Compound; Space group; Method; Remark; ΔE_mix vs. F-43m TiMn4Al and F-43m TiMn4Ga [meV atom⁻¹]
Al1 Ga1 Mn8 Ti2; P-4m2, no. 115; vdW-DF2; doubtful: it includes the strain energy of another functional's geometry; -0.361